Calculated properties

Lu2InS (space group R-3m) by DFT (PBEsol) → ρ0λ averaged over transport directions 17.66 10⁻¹⁶ Ω m², (ρλ)_ab 15.87 10⁻¹⁶ Ω m², c-axis resistivity scaling figure of merit (ρ0λ) 22.80 10⁻¹⁶ Ω m², Poisson's ratio (Voigt–Reuss–Hill average) 0.278, polycrystalline longitudinal elastic wave velocity vl 3.841 km s⁻¹, aggregate shear-wave velocity VS 2.128 km s⁻¹